{"formula": "C", "sg": "Fd-3m", "case": "Mg on C's site next to Si on C's site, charge -1, spin 1/2, about Cs symmetry, nucleus: C with 4 C at 1.55 to 1.58 Å, 2.56 Å from the atom with the most spin, mean of 2 alike", "xc": "DFT-HSE06", "principal ¹³C hyperfine value (smallest in size) [MHz]": 15.6, "principal ¹³C hyperfine value (middle in size) [MHz]": 15.6, "principal ¹³C hyperfine value (largest in size) [MHz]": 20.1, "core-polarization part of the isotropic ¹³C hyperfine coupling [MHz]": -1.03}
{"formula": "4H-silicon carbide", "case": "Be–Ti defect pair (BeSi–TiSi), 4H polytype, charge 0, spin 1, on the hexagonal site of Si and the quasi-cubic site of Si, about Cs symmetry, nucleus: C with 3 Si at 1.86 to 1.87 Å and 1 Be at 2.05 Å, with the most spin, mean of 2 alike", "xc": "DFT-HSE06", "principal ¹³C hyperfine value (smallest in size) [MHz]": 7.64, "principal ¹³C hyperfine value (middle in size) [MHz]": 10.8, "principal ¹³C hyperfine value (largest in size) [MHz]": 69.1, "core-polarization part of the isotropic ¹³C hyperfine coupling [MHz]": -24.4}
{"formula": "baddeleyite (zirconia)", "case": "C–Ga defect pair (CO–GaZr), charge 0, spin 1/2, on the O site with 3 Zr at a mean 2.09 Å, about C1 symmetry, nucleus: C with 1 O at 1.43 Å, 1 Ga at 1.92 Å and 2 Zr at 2.21 to 2.76 Å, part of the defect and with the most spin", "xc": "DFT-HSE06", "remark": "this charge is never the stable one", "principal ¹³C hyperfine value (smallest in size) [MHz]": 29.4, "principal ¹³C hyperfine value (middle in size) [MHz]": 36.5, "principal ¹³C hyperfine value (largest in size) [MHz]": 233, "core-polarization part of the isotropic ¹³C hyperfine coupling [MHz]": -77.3}
{"formula": "HZO", "sg": "Pc, no. 7", "case": "Al–C defect pair (AlZr–CO), polar orthorhombic phase, Hf and Zr in alternate (001) planes, charge 0, spin 1/2, on the O site with 1 Hf and 2 Zr at a mean 2.11 Å, about C1 symmetry, nucleus: C with 1 O at 1.48 Å, 1 Al at 1.94 Å and 1 Hf at 2.31 Å, part of the defect and with the most spin", "xc": "DFT-HSE06", "principal ¹³C hyperfine value (smallest in size) [MHz]": 12.9, "principal ¹³C hyperfine value (middle in size) [MHz]": 18.1, "principal ¹³C hyperfine value (largest in size) [MHz]": 219, "core-polarization part of the isotropic ¹³C hyperfine coupling [MHz]": -77.6}